First-principles data

formula; symmetry; system; method; result; observed
Pd4Au3; R-3m; -; DFT-r2SCAN; bulk modulus 168 GPa; -
(110)-oriented wurtz-stannite Cu2MgSiS4 surface; -; -; DFT-r2SCAN; surface energy 0.4 J/m2; -
rhombohedral Sc3AlO6; R-3; -; BSE on r2SCAN; "linear dichroism of the O K edge 1.43 Mb; depth of the O K edge's first peak under the conduction band by the Bethe-Salpeter equation 1.1 eV"; -
(10-17)-oriented rhombohedral ordered Zr0.8Ti0.2N surface; R-3m; -; DFT-r2SCAN; surface energy 1.8 J/m2; -
rhombohedral SbSiTe3; R-3; temperature: 600, bands: hse06, doping: 19; Boltzmann transport at a constant relaxation time (r2SCAN's bands fitted to HSE06's, with spin-orbit coupling); "Seebeck coefficient with 10¹⁹ holes per cm³ at 600 K from the bands alone 367 μV/K; conductivity mass with 10¹⁹ holes per cm³ at 600 K 0.54 mₑ; complexity factor with 10¹⁹ holes per cm³ at 600 K 2.0; peak power factor with holes at 600 K for 10 fs 19.2 μW/(cm K²); peak power factor with holes at 600 K for 10 fs along the best axis 21.7 μW/(cm K²); ratio of the best axis's peak power factor with holes at 600 K to the worst axis's at that doping 1.5"; -
rhombohedral MgCN2; R-3m; temperature: 900, bands: hse06, carriers: holes, doping: 19; phonons at Γ and the response to a field (r2SCAN); "static permittivity, as AMSET was given it 8.1; polar phonon's effective energy 65 meV"; -
Na2Zn2O3; P43212; -; DFT-r2SCAN; lattice thermal conductivity in its best direction at 300 K by the Boltzmann equation in r2SCAN 3.71 W/(m K); -
tetragonal CeAu2Al2; P4/nmm; -; DFT-r2SCAN; energy of formation -0.8 eV/atom; -
triclinic Cu3Nb2O8; P-1; -; Boltzmann equation in the hybrid HSE06; "share of the lattice thermal conductivity that is tunnelling between modes at 300 K by the Boltzmann equation in HSE06 7.23 %; mean width of the phonons, as a share of their frequency, in HSE06 at 300 K 2.4 %"; -
BaAu2SiSe4; I222; -; DFT-r2SCAN; electronic permittivity by r2SCAN 6.83; -
orthorhombic BaCaSn; Pnma; temperature: 300, mass of: Ca, mass: 128.0; Boltzmann equation in r2SCAN, with Ca's mass set to 128; "mean lattice thermal conductivity at 300 K by the Boltzmann equation in r2SCAN, with one element's mass changed 1.51 W/(m K); lattice thermal conductivity in its best direction at 300 K by the Boltzmann equation in r2SCAN, with one element's mass changed 1.71 W/(m K); lattice thermal conductivity in its worst direction at 300 K by the Boltzmann equation in r2SCAN, with one element's mass changed 1.37 W/(m K); ratio of the best direction's lattice thermal conductivity to the worst's at 300 K by the Boltzmann equation in r2SCAN, with one element's mass changed 1.26; mean lattice thermal conductivity with one isotope of each element at 300 K by the Boltzmann equation in r2SCAN, with one element's mass changed 1.53 W/(m K); mean width of the phonons, as a share of their frequency, at 300 K by the Boltzmann equation in r2SCAN, with one element's mass changed 1.60 %"; -
orthorhombic Li2BaSi; Pmmn; -; DFT-r2SCAN; "root-mean-square Fermi velocity 2.63 10⁵ m/s; plasma frequency along a 0.97 eV; plasma frequency along b 0.63 eV; plasma frequency along c 0.73 eV"; -
beta-MgMoO4; C2/m; -; harmonic phonons in HSE06 (as a correction to r2SCAN's); "mean phonon frequency by HSE06 403 cm⁻¹; zero-point energy by HSE06 74.9 meV per atom; lowest phonon among the waves that double the cell (negative if imaginary) by HSE06 49 cm⁻¹; top of the phonon spectrum by HSE06 1053 cm⁻¹; root-mean-square displacement of O along one axis at 0 K by HSE06 0.0636 Å; mean force constant of O by HSE06 284 N/m"; -
Mn2Fe3Al3; Immm; (114) surface; DFT-r2SCAN; surface energy 1.7 J/m2; -
tetragonal CdAu2O4; I41/a; -; r2SCAN+U; "density 10.64 g/cm³; energy above competing phases -125 meV/atom"; -
Th5Sc3; Cmmm; -; DFT-r2SCAN; "shear modulus 31 GPa; Young's modulus 78 GPa"; -
ScAlN2; Pna21; -; DFT-r2SCAN; lattice thermal conductivity in its best direction at 300 K by the Boltzmann equation in r2SCAN 43.20 W/(m K); -
antipolar orthorhombic ZrO2; -; -; r2SCAN+rVV10; "density 6.08 g/cm³; energy above competing phases 7 meV/atom; cohesive energy 7.69 eV/atom"; ZrO2 (phase not stated): density 5.75 g/cm³ (ceramic, listed as bulk density), cohesive energy 7.6 eV per atom
Ag3Ge5P6; I-43m; -; Boltzmann equation in the hybrid HSE06; "ratio of the best direction's lattice thermal conductivity to the worst's at 300 K by the Boltzmann equation in HSE06 1.00; lattice thermal conductivity in its worst direction at 300 K by the Boltzmann equation in HSE06 0.73 W/(m K); mean width of the phonons, as a share of their frequency, in HSE06 at 300 K 5.8 %; mean lattice thermal conductivity at 300 K by the Boltzmann equation in HSE06 0.73 W/(m K)"; thermal conductivity 1.2 W/(m K) (300 K, lattice part, approximate value)
monoclinic MnWO4; P2/c; -; r2SCAN+U; lowest optical vibration at Γ 90 cm⁻¹; -
(301)-oriented tetragonal Nb8Re surface; I4/mmm; -; DFT-r2SCAN; surface energy 2.4 J/m2; -
triclinic BaV8O16; P-1; -; r2SCAN+U; volume 12 Å³/atom; -
monoclinic ordered AgGa0.5Al0.5SeS; C2; temperature: 300; DFT-HSE06; "lattice thermal conductivity in its best direction at 300 K by the Boltzmann equation in HSE06 1.13 W/(m K); mean lattice thermal conductivity with one isotope of each element at 300 K by the Boltzmann equation in HSE06 1.00 W/(m K); share of the heat-carrying phonons' scattering that is by four-phonon collisions at 300 K by the Boltzmann equation in HSE06 26.0 %; free path beyond which half of the heat is carried at 300 K by the Boltzmann equation in HSE06 25.2 nm; lattice thermal conductivity along a at 300 K by the Boltzmann equation in HSE06 1.02 W/(m K); lattice thermal conductivity along b at 300 K by the Boltzmann equation in HSE06 0.91 W/(m K)"; -
half-Heusler LiMgBi; -; -; DFT-r2SCAN; energy of formation -0.5 eV/atom; -
orthorhombic ScZr2Ni; Cmcm; -; DFT-r2SCAN; "spin polarisation of the current, negative for the minority spin 0.00 %; lowest plasma frequency of any direction 2.52 eV; highest plasma frequency of any direction 3.15 eV; resistivity times mean free path 16.5 10⁻¹⁶ Ω m²; resistivity times mean free path, along the best axis 13.1 10⁻¹⁶ Ω m²; resistivity times mean free path, along the worst axis 20.7 10⁻¹⁶ Ω m²"; -
BiMg2O2(PO4); Cmcm; -; DFT-HSE06; theoretical least direct gap 5.08 eV; -
antiperovskite La3InN; Pm-3m; -; linear response in r2SCAN; electron-phonon coupling λ 0.32; -
rhombohedral Rh3Zn4; R-3; -; linear response in r2SCAN; electron-phonon coupling λ 0.17; -
cubic Cs2HgInBr6; Fm-3m; -; r2SCAN+rVV10; volume 35 Å³/atom; -
PdSn2; I41/acd; -; r2SCAN+rVV10; "density 8.84 g/cm³; energy above competing phases -12 meV/atom; cohesive energy 4.16 eV/atom; states at Fermi level 0.34 per eV per atom"; -
(11-1)-oriented monoclinic Li2ZrO3 surface; C2/c; -; DFT-r2SCAN; surface energy 1.1 J/m2; -
monoclinic Gd4O4Se3; Cm; temperature: 300; Boltzmann equation in PET-OMat, on a structure that the potential relaxed and DFT didn't; "mean width of the phonons, as a share of their frequency, at 300 K by the Boltzmann equation in a learned potential 1.50 %; share of the lattice thermal conductivity that is tunnelling between modes at 300 K by the Boltzmann equation in a learned potential 5.00 %; share of the heat-carrying phonons' scattering that is by four-phonon collisions at 300 K by the Boltzmann equation in a learned potential 6.0 %; free path beyond which half of the heat is carried at 300 K by the Boltzmann equation in a learned potential 21.6 nm"; -